Simulation summary

gas-phase reaction Hf(MeCp)2(CH3)2 + SiH(NH2)3 → HfH(MeCp)2(CH3) + Si(CH3)(NH2)3, second reactant: a molecular model of a hydride on nitride; surface modeled: silicon nitride; transition-state theory with Eckart tunneling on ωB97M-V//ωB97X-D3(BJ) (remark: not checked against measurements); decadic logarithm of the reaction rate constant in cm³ per molecule per second at 100 °C in the high-pressure limit: -28.7; decadic logarithm of the reaction rate constant in cm³ per molecule per second at 200 °C in the high-pressure limit: -26.4; decadic logarithm of the reaction rate constant in cm³ per molecule per second at 300 °C in the high-pressure limit: -24.9; decadic logarithm of the reaction rate constant in cm³ per molecule per second at 400 °C in the high-pressure limit: -23.8
sublimation Al2(CH2SiMe3)4(OSiMe3)2(s) → Al2(CH2SiMe3)4(OSiMe3)2(g) (CH2SiMe3 has SMILES C[Si](C)(C)[CH2-]), P-1 molecular solid, 2 f.u. in each primitive cell, hypothetical packing borrowed from the analogous indium compound; PBE0-D4//rev-vdW-DF2 (remark: the same calculation in rev-vdW-DF2 missed its lab check on differences between like compounds); E_sub (no ZPE or thermal corrections): 138.5 kJ mol⁻¹; subl. enthalpy (298 K, ΔE_static − 2RT approximation): 133.6 kJ mol⁻¹; van der Waals (D4) contribution to the static-lattice sublimation energy: 162.8 kJ mol⁻¹